Sn2TeO7 in P-1 by r2SCAN+rVV10 => formation energy -1.5 eV atom⁻¹
Ba2 O6 Rh1 Ta1 in P4/mmm, No. 123 by r2SCAN meta-GGA => formation energy -2.7 eV atom⁻¹
Na2SnS3 in C2/m by HSE06 hybrid DFT => calculated direct band gap 2.77 eV
Ho5 Ir3 (11-22) in P63/mcm, No. 193 by r2SCAN meta-GGA => surface energy σ 1.1 J/m2
bismuth tellurochloride in P63mc, No. 186 by r2SCAN+rVV10 => volume per atom 33 Å³/atom
B1 Sc3 Te1 in Pm-3m, No. 221 by r2SCAN+rVV10 => net spin moment 0.0 μ_B/atom
Bi2 Cu1 S4 Tl1 in Cmc21, No. 36 by r2SCAN meta-GGA => volume per atom 25 Å³/atom
Ca1 Te4 Y2 in Fd-3m, No. 227 by HSE06 hybrid DFT => calculated electronic band gap 2.4 eV
As1 Hf1 Si1 in Pnma, No. 62 by r2SCAN meta-GGA => net spin moment 0.0 μ_B/atom
Ac3 Au2 Si2 in Imm2, No. 44 by r2SCAN meta-GGA => formation energy -0.8 eV atom⁻¹
Cl6 In1 Na3 in P-31c, No. 163 by r2SCAN+rVV10 => calculated direct band gap 4.58 eV
F3 Ga1 Mg1 in R3m, No. 160 by r2SCAN meta-GGA => net spin moment 0.0 μ_B/atom
niobium-doped WSe2 with a dopant concentration of 10^19.7 cm⁻³, annealed at 650 °C after growth at 675 °C, an anion share of 0.6 and a hydrogen partial pressure of 10^−0.5 bar by VASP (PBEsol with hybrid band edges) (remark: an upper limit) => log10 of the compensating charge concentration in cm⁻³ 12
Ta in Cu at 550 °C and −0.8 GPa by PBEsol barriers and modes in the five-frequency model (remark: positive pressure is hydrostatic tension) => log base 10 of the solute diffusivity in square centimeters per second -14.26
Hg2GeO4 in I41/a by r2SCAN+rVV10 => formation energy -1.0 eV atom⁻¹
B1 Na1 O4 Si1 in I-4, No. 82, neutral silicon monovacancy (VSi), Si-rich by r2SCAN meta-GGA => formation energy E_f 13.7 eV